Calculated properties

Calculations on a Ga atom (neighbours O at 1.91, 1.94, 2.01 and 2.11 Å; H at 1.60 Å; nearest metal Ga at 3.11 Å; 1.6 Å from the defect) at interstitial H (charge -1; as H on metal; nearest metals Ga at 1.6 Å, Ga at 2.9 Å, In at 2.9 Å, In at 3.0 Å and Ga at 3.2 Å) in non-crystalline In-Ga oxide of metal composition In:Ga = 3:1 with r²SCAN (remark: not checked against measurements; a learned potential made the glass; usually not the lowest form at this charge; without the cell's charged background, about 0.2 eV higher per unit of positive charge; with the core hole its sign may differ) yield a Ga 1s binding energy shift without final-state effects, relative to the Ga average in the defect-free film of -0.40 eV and a Ga 1s binding energy shift without final-state effects, relative to the same atom in the absence of the defect of -0.61 eV. With r2SCAN+rVV10 on rev-vdW-DF2 geometries, we obtain for an ordered monolayer of the phosphonic acid C6H2F5O3P (R-PO(OH)2 → RPO3H* + H*, R = pentafluorophenyl, H* on a surface anion) on clean wurtzite ZnO(10-10) (remark: not checked against measurements; a small difference, which magnifies errors; at one density or more, protons moved, so the layer isn't quite the equation's product) a ΔE per added molecule (2.39 → 2.98 molecules/nm², ΔE < 0 favorable) of -3.8 eV and a ΔE per added molecule (2.98 → 3.98 molecules/nm², ΔE < 0 favorable) of -2.8 eV. Calculations on amorphous indium gallium magnesium oxide (In:Ga:Mg = 1:1:1 in atomic ratio) with interstitial hydrogen (mean value for oxygen positions surrounded by 1 In, 2 Ga and 1 Mg) with r²SCAN (remark: a learned potential made the glass; not checked against measurements) yield a relative energy with respect to the average oxygen site, charge +1 of 0.21 eV. With RPBE//rev-vdW-DF2, we obtain for the decomposition CHCHCCC* → CHCHC* + C2* on CuAl(001) in its η2 phase (Al/Cu-terminated, axes b < c < a) (remark: not checked against measurements) a reaction energy for separately adsorbed reactants and products of 1.02 eV. Calculations on F_{O}-Y_{Hf} in hafnium(IV) oxide (HfO2) [Pca21, no. 29] (charge +1, spin 1/2, on the O site with 3 Hf at a mean 2.10 Å, about C1 symmetry, nucleus: Hf with 7 O at 2.03 to 2.28 Å, 4.54 Å from the atom with the most spin) with HSE (remark: the electron may be partly the host's own; the isotropic part lacks core polarization) yield a ¹⁷⁷Hf Fermi contact hyperfine interaction of 2.81 MHz and a ¹⁷⁷Hf dipolar HFC A_dip (A∥ = A_iso + 2A_dip) of 2.04 MHz. Calculations on C on Si's site near the interface of SiO2 on 4H-SiC(11-20) (2.1 Å into the amorphous SiO2 from interface 2, at a site bonded to 4 O, Fermi level at the VBM of 4H-SiC, against graphite and Si) with HISS (remark: one site in one model; not converged with the cell's size; not checked against measurements) yield a formation energy for a defect charge of +2 of 5.54 eV. With r²SCAN, we obtain for Al_{Ge}-N_{Ge} in diamond-cubic germanium (at the measured lattice, charge -2, Cs symmetry, local vibrational mode: the highest of 5, shared by the defect's N and Al) (remark: the cell may be too small) a ν_harm(¹⁵N) − ν_harm(¹⁴N) for isotopic substitution of the defect N of -17.6 cm-1. With ωB97X-D3(BJ), we obtain for gaseous NbCl4(OSiMe3)⁺ (doublet, cation of: tetrachloro(trimethylsiloxo)niobium) a zero-point energy of 3.312 eV. With HSE, we obtain for V_As with F added near the fully strained In0.5Ga0.5As/InP(001) interface (d_int = 0.8 Å (in In0.5Ga0.5As, from interface #1)) (remark: one site in one model; not checked against measurements) a binding energy of F relative to a free F atom (positive if bound), charge state +2 before and after binding of 5.41 eV, a binding energy of F relative to a free F atom (positive if bound), charge state +1 before and after binding of 4.34 eV and a F binding energy Eb (free-atom reference, EF at the In0.5Ga0.5As VBM, positive = bound) of 4.90 eV. With ωB97M-V/SMD//B3LYP-D4, we obtain for the second transition state in the aqueous cleavage of the Si-O bond of Si(OSiH3)3-OH (a cluster model of SiO2) by water (helped by ethylenediamine) (3 further explicit waters, etchant at 1 mol/L, associative path; at this point: H transfer) a Si(central)–O(leaving) Wiberg index of 0.71, an IAO partial charge of the central Si of 1.84 e and an IAO charge on the leaving O of -0.90 e. With r2SCAN with semicore states, we obtain for an O atom (bonded to 4 In at 2.12 to 2.38 Å) in amorphous In-Zn oxide (In:Zn = 2:1) (defect-free, quenched sample 4) (remark: such values missed their lab check; a learned potential made the glass) a C_Q (e²qQ/h) of ¹⁷O of -1.82 MHz. With HISS, we obtain for an O-for-N substitution at an N dangling-bond site back-bonded to two Si, near the Si2N2O/Si(001) interface (in the amorphous Si2N2O, 0.4 Å away from interface 1) (remark: one site in one model; a metastable level in HSE06; the same calculation in HSE06 missed its lab check) a (+2/+1) charge transition level above the Si VBM of 0.68 eV. With r2SCAN+rVV10, we obtain for GaN(0001) with 0.75 ML F (relative to top-layer Ga) and 1.9 HF nm⁻² adsorbed (1.05 nm² slab cell) (remark: a rebuilt layer, which a real surface needn't reach; the polar slab has an unscreened field) an average Bader charge on added F atoms coordinated to 1 Ga of -0.77 e and a mean F-Ga bond distance for added F coordinated to 1 Ga of 1.830 angstrom. With DD-r2SCAN, we obtain for the Sc_{Zr} defect in monoclinic zirconium(IV) oxide [P21/c, no. 14] (M_tot = 1 μ_B at q = 0, M_tot = 0 μ_B at q = -1) (remark: the same atoms are lower as another defect) a ΔQ (0/-1) of 2.52 amu^½ Å and a maximum ionic displacement between the 0 and -1 charge states of 0.17 angstrom. Calculations on gaseous Re(CH3O)Cl4 with ωB97X-D3(BJ) yield a permanent dipole moment of 3.01 D. With r²SCAN, we obtain for an O atom (bonded to 2 In and 2 Ga; 3.85 Å from the defect) at interstitial H (charge -1; as H on metal; nearest metals Ga at 1.7 Å, In at 1.9 Å, Ga at 3.1 Å, Ga at 3.2 Å and In at 3.2 Å) in non-crystalline In-Ga oxide of metal composition In:Ga = 1:2 (remark: such values missed their lab check; a learned potential made the glass; usually not the lowest form at this charge; includes a lasting rearrangement of the glass) a C_Q (e²qQ/h) of ¹⁷O of -1.19 MHz and an asymmetry parameter of the nuclear quadrupole interaction of 0.78. With HSE06-D3(BJ)//r2SCAN+rVV10 with a CCSD(T) cluster correction, we obtain for the etch step (*Si)2(*SiH)Si• + SF4(g) → (*Si)2(*SiH)SiF + SF3(g) (the dangling bond taking F from SF4) on (2×1)-reconstructed Si(100) surface with each dimer atom capped by a single H (A_cell = 1.18 nm²) (remark: not checked against measurements; a structure isn't fully relaxed) a ΔE (separated reactants → separated products) of -1.70 eV. With RPBE//r2SCAN+rVV10, we obtain for the etch step *GaF + HF(g) → *GaF-F + H (on 1 As) (HF splitting its H-F bond; once the site has reacted with 1 HF) on clean In0.5Ga0.5As(110) surface (A_cell = 1.46 nm²) (remark: not checked against measurements; a higher saddle may lie on the way; the alloy is an ordered stand-in) an energy barrier from the adsorbed reactants to the transition state of 1.06 eV, a transition-state energy minus the sum of the isolated reactant energies of 0.47 eV and a reverse barrier height of 0.25 eV. Calculations on an O atom (bonded to 2 In and 1 Ga; 3.06 Å from the defect) at an O vacancy (charge 0; the missing O was bonded to 4 In; nearest metals In at 1.7 Å, In at 2.1 Å, In at 2.1 Å, In at 2.3 Å and Ga at 3.3 Å) in amorphous multicomponent oxide with In, Ga and Zn cations in a mole ratio of 3:2:1 with r²SCAN (remark: such values missed their lab check; a learned potential made the glass) yield a C_Q (e²qQ/h) of ¹⁷O of 4.84 MHz and an asymmetry parameter of the nuclear quadrupole interaction of 0.38. With RPBE//rev-vdW-DF2, we obtain for the reaction Si3H8* → SiH3SiHSiH3* + H* on Sc/Si-terminated ScSi(010) (axes c < a < b) (remark: not checked against measurements) a reaction energy for separately adsorbed reactants and products of -0.34 eV. With rev-vdW-DF2, we obtain for Al(CH3)2Cl adsorbed on an Al/Ni-terminated NiAl(110) slab already carrying 1.2 iPr-dad per nm² (1.64 nm² cell, iPr-dad: 1,4-diisopropyl-1,4-diazabutadiene) a nearest-neighbour Al_ads–Ni_surf distance of 2.50 angstrom, a minimum Al(ads)-Al(surf) bond distance of 3.00 angstrom, a nearest-neighbour Cl_ads–Al_surf distance of 2.51 angstrom, a maximum Al–C bond distance in the adsorbate of 2.00 angstrom and a length of the Al–Cl bond in the adsorbed state of 2.39 angstrom. Calculations on the band of the antisymmetric Si-O stretch of O bonded to Ga and Si (one mode per cell) at the reacting site after the step O-H* + O-Si(SiCl3)Cl2* → (O)2Si(SiCl3)Cl* + HCl (earlier: Si2Cl6 binds at O-H and loses Cl as HCl; SiCl3 = trichlorosilyl) on a-InGaZnO4 with 6.9 surface OH sites per nm² (1.2 nm² per periodic cell) with rev-vdW-DF2 (remark: not checked against measurements; one small patch, and a learned potential made the glass; the product may have lower forms) yield an IR intensity per cell with the field normal to the surface of 4.9 km/mol. Calculations on the Ni_{i} defect in zinc-blende ZnS with G₀W₀@r2SCAN + r2SCAN relaxation energies (remark: a lower state may be missing; less sure for a partly filled d or f shell; the host's gap may be too narrow; not converged with the cell's size; not checked against measurements) yield a (+/0) CTL above the VBM of 2.23 eV. Calculations on interstitial chlorine in amorphous indium zinc oxide (In:Zn = 1:2) (averaged across sites, EF at the CBM, relative to half the Cl2 energy) with HSE06 (relaxed in HSE06) (remark: a learned potential made the glass; not checked against measurements) yield an energy of formation for charge state -1 of -0.65 eV. With LDA, we obtain for antipolar orthorhombic (Pbca) Hf0.5Zr0.5O2 with Al on 3.12% of the cation sites, Gd on 3.12% of the cation sites and compensating vacancies on 1.56% of the O sites (stress-free, one quasi-random Hf15Zr15AlGdO63 cell) (remark: not checked against measurements) a minimum pseudocubic lattice parameter of 4.973 angstrom, an intermediate pseudo-cubic cell parameter of 5.025 angstrom and a maximum pseudocubic lattice parameter of 5.187 angstrom. Calculations on layered hexagonal (held flat) AlN with Ca on 8.33% of the cation sites and Zr on 8.33% of the cation sites (clamped to the wurtzite phase's (0001) plane at +2% biaxial strain, one quasi-random Al40Ca4Zr4N48 cell) with LDA (remark: not checked against measurements) yield a total energy relative to the wurtzite-structure film of 196.0 meV per formula unit. With rev-vdW-DF2, we obtain for the reaction WF6* + AlH2* → WF5* + AlH2F* on W(110) (remark: this method missed its lab check; an adsorbed state has a lower form, perhaps behind a barrier; the path may rise further; only an estimate, as no saddle converged) an energy barrier measured from the isolated adsorbed reactants of 0.98 eV. With ωB97M-V/C-PCM//B3LYP-D4, we obtain for the aqueous cleavage of the Zr-O bond of Zr(OSiH3)2(OH)-OSiH3 (a cluster model of a silicate of Zr) by F⁻ (3 further explicit waters, etchant at 1 mol/L, a path on which the metal first binds the new group) (remark: this method missed its lab check; the change with temperature is unreliable; the metal has fewer neighbors than in many solids, so may react far more easily than its film; the metal may hold too few waters; ωB97M-V's barriers on metals are below measured ones; forms with a further bridge, which can be much lower, were left out) a log10 of the Eyring rate constant per bond (s⁻¹) at 80 °C and 1 M etchant of 3.0. With binary-encounter-Bethe (BEB) theory on G0W0 levels//ωB97X-D3(BJ), we obtain for gaseous Zn(NCO)2 (name: bis(isocyanato)zinc) (remark: not checked against measurements) an electron-impact TICS at 12 eV of 0.169 Å², an electron-impact TICS at 15 eV of 0.994 Å², an electron-impact TICS at 20 eV of 2.97 Å², an electron-impact TICS at 30 eV of 6.46 Å², an electron-impact TICS at 50 eV of 10.0 Å² and an electron-impact TICS at 70 eV of 11.3 Å². Calculations on an extra La atom in silicon-rich hydrogenated amorphous silicon nitride (SiN:H) with 13% H (charge +2, Fermi level at mid-gap, mean over cells' lowest sites) with HSE06 on r2SCAN geometries (remark: not checked against measurements; the glass is a bond-switching model; charge or spin leaves the guest in some cells) yield a solution energy relative to an isolated La atom of -3.82 eV. Calculations on an O atom (bonded to 1 In and 2 Ga; 3.06 Å from the defect) at an O vacancy holding two H (charge +2; as one H on metal and a hydroxyl; the missing O was bonded to 2 Ga and 1 Zn; nearest metals Ga at 1.6 Å, Zn at 2.7 Å, Ga at 2.8 Å, Ga at 2.8 Å and Ga at 3.1 Å) in amorphous multicomponent oxide with In, Ga and Zn cations in a mole ratio of 1:2:1 with HSE06 on r2SCAN geometries (remark: such values missed their lab check; a learned potential made the glass) yield a C_Q (e²qQ/h) of ¹⁷O of 5.03 MHz. With r²SCAN, we obtain for Al_{Y}-Zr_{Y} in C-type yttrium sesquioxide (-1 charge state, on the yttrium site with 6 oxygen neighbors between 2.25 and 2.33 Å) (remark: such values missed their lab check) an initial-state O 1s BE shift vs. pristine bulk (one atom at 3.6 Å from the defect center, lower-valued of 2 distinct environments there) of 0.02 eV, an initial-state O 1s core-level shift (CLS, binding-energy scale) from pristine bulk for one atom in the shell 3.6 Å from the defect center, higher in value of the shell's 2 site classes of 0.17 eV, an initial-state O 1s core-level binding energy shift relative to the pristine crystal for an atom 3.9 Å from the defect center of -0.86 eV, an initial-state O 1s core-level binding energy shift relative to the pristine crystal for an atom 4.3 Å from the defect center of 0.16 eV, an initial-state O 1s core-level binding energy shift relative to the pristine crystal for an atom 4.7 Å from the defect center of -0.33 eV and an initial-state O 1s core-level binding energy shift relative to the pristine crystal for an atom 6.4 Å from the defect center of -0.46 eV.